DFT results

InNaCl<sub>2</sub> (space group P4/mmm, no. 123)
functional: r2SCAN+rVV10
total magnetic moment per atom: 0.00 Bohr magnetons per atom

Li<sub>2</sub>GeF<sub>6</sub> (space group P-31m, no. 162)
functional: r2SCAN
total magnetic moment per atom: 0.00 Bohr magnetons per atom

SrAgSn (space group P63/mmc)
functional: r2SCAN+rVV10
total magnetic moment per atom: 0.15 Bohr magnetons per atom

Y2Zn17 (space group R-3m)
functional: r2SCAN
total magnetic moment per atom: 0.00 Bohr magnetons per atom

AlZnBa<sub>2</sub>Ge<sub>2</sub> (space group P3m1, no. 156)
functional: PBEsol
total magnetic moment per atom: 0.00 Bohr magnetons per atom

ZnMg<sub>3</sub>Ba<sub>2</sub> (space group R-3m, no. 166)
functional: r2SCAN+rVV10
total magnetic moment per atom: 0.00 Bohr magnetons per atom

BiSrBa<sub>2</sub>P (space group P-6m2, no. 187)
functional: r2SCANh
total magnetic moment per atom: 0.00 Bohr magnetons per atom

NbMo2Ga (space group P42/mmc)
functional: r2SCAN+rVV10
total magnetic moment per atom: 0.00 Bohr magnetons per atom

LiNbF6 (space group R-3)
functional: r2SCAN+D4
total magnetic moment per atom: 0.00 Bohr magnetons per atom

BiK<sub>3</sub>O<sub>4</sub> (space group P2/c, no. 13)
functional: r2SCAN
total magnetic moment per atom: 0.00 Bohr magnetons per atom

PdNa<sub>2</sub>Cl<sub>4</sub> (space group P4/mmm, no. 123)
functional: r2SCAN
total magnetic moment per atom: 0.00 Bohr magnetons per atom

PbRb<sub>3</sub>F<sub>7</sub> (space group Cm, no. 8)
functional: r2SCAN+rVV10
total magnetic moment per atom: 0.00 Bohr magnetons per atom

TaNaO<sub>2</sub> (space group P-6m2, no. 187)
functional: r2SCAN
total magnetic moment per atom: 0.00 Bohr magnetons per atom

Cs2TiF6 (space group P-3m1)
functional: r2SCAN+rVV10
total magnetic moment per atom: 0.00 Bohr magnetons per atom

Pd<sub>3</sub>Yb<sub>2</sub>Ge<sub>5</sub> (space group Ibam, no. 72)
functional: r2SCAN
total magnetic moment per atom: 0.00 Bohr magnetons per atom

BaCaHg (space group I4mm)
functional: PBEsol
total magnetic moment per atom: 0.00 Bohr magnetons per atom

La<sub>2</sub>TlF<sub>7</sub> (space group Immm, no. 71)
functional: r2SCAN
total magnetic moment per atom: 0.00 Bohr magnetons per atom

Tl3SbS4 (space group P-1)
functional: r2SCAN+rVV10
total magnetic moment per atom: 0.00 Bohr magnetons per atom

KSbCl<sub>4</sub> (space group Ama2, no. 40)
functional: r2SCAN+rVV10
total magnetic moment per atom: 0.00 Bohr magnetons per atom

Hg<sub>9</sub>O (space group R-3m, no. 166)
functional: r2SCAN+rVV10
total magnetic moment per atom: 0.00 Bohr magnetons per atom

LiCaSb (space group P63/mmc)
functional: r2SCAN
total magnetic moment per atom: 0.00 Bohr magnetons per atom

BaCd2As2 (space group P63/mmc)
functional: r2SCAN+rVV10
total magnetic moment per atom: 0.00 Bohr magnetons per atom

Pt<sub>2</sub>MgLi<sub>3</sub>Ge<sub>2</sub> (space group P-4m2, no. 115)
functional: r2SCAN
total magnetic moment per atom: 0.00 Bohr magnetons per atom

Bi<sub>3</sub>CsSe<sub>5</sub> (space group Pnma, no. 62)
functional: r2SCAN+rVV10
total magnetic moment per atom: 0.00 Bohr magnetons per atom

PaTlO<sub>4</sub> (space group R-3m, no. 166)
functional: r2SCAN
total magnetic moment per atom: 0.00 Bohr magnetons per atom

NiSmNaO<sub>4</sub> (space group I4mm, no. 107)
functional: r2SCAN
remark: 4f moments left out
total magnetic moment per atom: 0.00 Bohr magnetons per atom

VSmO<sub>4</sub> (space group I4<sub>1</sub>/amd, no. 141)
functional: r2SCAN
remark: 4f moments left out
total magnetic moment per atom: 0.00 Bohr magnetons per atom

Co2MnO6 (space group C2/m)
functional: r2SCAN
total magnetic moment per atom: 0.00 Bohr magnetons per atom

SnPtTh (space group P6<sub>3</sub>mc, no. 186)
functional: r2SCAN
total magnetic moment per atom: 0.00 Bohr magnetons per atom

Cu<sub>3</sub>TlSe<sub>2</sub> (space group C2/m, no. 12)
functional: r2SCAN
total magnetic moment per atom: 0.00 Bohr magnetons per atom

CsSiI<sub>3</sub> (space group R3m, no. 160)
functional: r2SCAN+rVV10
total magnetic moment per atom: 0.00 Bohr magnetons per atom

Al<sub>2</sub>ZnGeP<sub>4</sub> (space group P222<sub>1</sub>, no. 17)
functional: r2SCAN+rVV10
total magnetic moment per atom: 0.00 Bohr magnetons per atom